Calculated properties

rev-vdW-DF2 predicts that Ni5AsSe2 (Fmmm, No. 69) has a volume of 14.6 Å³/atom.